The ligand transfer F* + Sn(CH3)4 → CH3* + SnF(CH3)3, which hands CH3 to a top Si atom (originally bonded to 3 O and 1 F) on α-cristobalite SiO2(101) at a surface fluorine density of 4.9 nm⁻² (in-plane supercell area: 1.63 nm2) was studied in rev-vdW-DF2//r²SCAN+rVV10 (remark: r2SCAN+rVV10 missed its lab check on barriers), where its activation barrier relative to the adsorbed state equals 1.72 eV, its energy of the transition state relative to the isolated reactants equals 1.38 eV, its reverse activation energy from the adsorbed products equals 1.65 eV and its E_a,overall (largest rise from any state to a later one, incl. desorption) equals 1.72 eV.